Computed values

[hybrid DFT (HSE06)] Zr2Pd2LiAg (Amm2) (remark: without LO-TO splitting): highest zone-center phonon frequency = 460 cm⁻¹